| crystal | symmetry | system | method | remark | result |
|---|---|---|---|---|---|
| Pt₇HfCa₂P₃ | I4̄m2, no. 119 | neutral Pt vacancy defect (site 4 of 4), 26-site supercell, all Δμ = 0 relative to the elemental phases | r2SCAN+SOC | doubtful: it includes the strain energy of another functional's geometry | E_form 1.6 eV |
| ZrHfSbAs | P6₃mc, no. 186 | neutral antisite Sb on the As sublattice, 32-atom simulation cell | BEEF-vdW | - | near-Fermi-level density of states (DOS, window half-width ≈ 0.4 eV) 0.325 states/eV per atom |
| Cd₄Pt₂Sr | P4₂/mnm, no. 136 | - | HSE | - | near-Fermi-level density of states (DOS, window half-width ≈ 0.4 eV) 0.313 states/eV per atom |
| Ga₄CuPt | P4/mmm, no. 123 | (101) surface plane, 10.1 Å thin film | r²SCAN | - | work function Φ 4.3 eV |